RuAsP (space group Pmn21) by GGA-PBE → bulk elastic modulus 168 GPa
InScN2 (space group C2/m, No. 12), under biaxial strain of -0.5% in the (001) plane by LDA → effective mass of electrons 0.43 m₀